Computed values

## cobalt diffusion along the (101̄2)[12̄10] symmetric tilt grain boundary in hexagonal close-packed ruthenium
DFT-r2SCAN results
remark: this method missed its lab check
activation energy including any defect formation (along [1-210]): 3.83 eV
activation energy including any defect formation (along [10-1-1]): 4.06 eV

## N diffusion along the Σ5 (210)[001] symmetric tilt grain boundary in bcc W
DFT-r2SCAN results
remark: this method missed its lab check
activation energy including any defect formation (along [001]): 0.99 eV
activation energy including any defect formation (along [1-20]): 2.01 eV
activation energy in the easiest direction minus the bulk's: 0.17 eV
activation energy in the easiest direction minus the bulk's, plus the segregation energy: -2.78 eV

## Pd grain-boundary diffusion in fcc Rh along the Σ5 (310)[001] symmetric tilt boundary
RPBE results
remark: the same calculation in r2SCAN missed its lab check; may depend on the cell's width
activation energy including any defect formation (along [001]): 1.55 eV
activation energy including any defect formation (along [1-30]): 1.66 eV
activation energy in the easiest direction minus the bulk's: -1.76 eV
activation energy in the easiest direction minus the bulk's, plus the segregation energy: -2.11 eV

## chlorine grain boundary diffusion in fcc copper at the Σ9 (114)[11̄0] symmetric tilt GB
DFT-PBEsol results
remark: the same calculation in r2SCAN missed its lab check
activation energy including any defect formation (along [1-10]): 1.17 eV
activation energy including any defect formation (along [22-1]): 1.53 eV

## interfacial diffusion of Ge along the N-terminated Cu(111)–TiN(111) coincidence boundary, near-coincidence 4:3 cell, rotated through 30°, TiN layer under -2.4% and -2.4% in-plane strain
DFT-r2SCAN results
remark: this method missed its lab check; an idealized interface
activation energy including any defect formation (along [-101]): 1.18 eV
activation energy including any defect formation (along [1-21]): 1.18 eV
activation energy in the easiest direction minus the bulk's: -0.57 eV
activation energy in the easiest direction minus the bulk's, plus the segregation energy: -0.51 eV